{"formula": "molybdenum-doped GeO₂ in the rutile (P42/mnm) structure (Mo on 2.08% of Ge sites, 7.5×10²⁰ Mo atoms per cm³)", "case": "periodic dopants in charge state q = 0, undoped lattice parameters from r2SCAN, w/o SOC", "xc": "DFT-r2SCAN", "remark": "not checked against measurements", "band center of the majority-spin Mo d impurity band in the conduction band relative to E_VBM [eV]": 2.77, "bottom of the majority-spin molybdenum d band within the conduction band above the valence-band edge [eV]": 2.77, "majority-spin Mo d CB resonance, upper edge above Ev [eV]": 2.77, "majority-channel occupation of the conduction-band Mo d level [%]": 0.0, "percentage of the majority-spin Mo d level in the conduction band residing on Mo [%]": 76}